Compound; System; Theory; Remark; Result
a-InZnO (In:Zn = 1:2); "Zn atom (bonded to 4 O; 2.71 Å from the defect) at interstitial H (charge -1; as a hydroxyl; nearest metals In at 2.6 Å, Zn at 2.7 Å, In at 2.8 Å, Zn at 2.8 Å and Zn at 2.9 Å)"; LAK on r2SCAN geometries; "such values missed their lab check; a learned potential made the glass; metals trap two of the electrons, and in HSE06 such forms are almost never as stable as charge +1; includes a lasting rearrangement of the glass"; C_Q (e²qQ/h) of ⁶⁷Zn 7.6 MHz
gaseous Sb(CF3)Cl2; name: dichloro(trifluoromethyl)antimony; ωB97X-D3(BJ); -; "Hirshfeld charge on Sb 0.46 e; Hirshfeld charge on the CF₃ group -0.15 e; Hirshfeld charge per Cl atom -0.15 e"
CO2(ads) on NiAl(110) with Al/Ni termination; -; detailed balance with unit sticking on r2SCAN+rVV10//rev-vdW-DF2; the same calculation in rev-vdW-DF2 missed its lab check on binding energies; "log10 of the thermal desorption rate constant k_des in s⁻¹ at 200 °C 7.1; log10 of the thermal desorption rate constant k_des in s⁻¹ at 300 °C 8.7; log10 of the thermal desorption rate constant k_des in s⁻¹ at 400 °C 9.8"
phosphorus on the indium site near the Al2O3/InP(001) interface (In-terminated InP); 0.9 Å into the InP from interface 1, the upper cation-terminated (001) face of InP against Al2O3, at a site bonded to 3 O + 2 P; HSE06; "one site in one model; one charge is only metastable; a charge may be bound only by the small cell; this method missed its lab check"; "thermodynamic charge transition level ε(-1/-2) referenced to the InP valence band maximum 1.51 eV; conduction band minimum of InP minus the (-1/-2) charge transition level -0.19 eV; thermodynamic transition level ε(-1/-2) relative to the valence band maximum of amorphous Al2O3 3.24 eV; conduction band minimum of amorphous Al2O3 minus the (-1/-2) charge transition level 2.20 eV"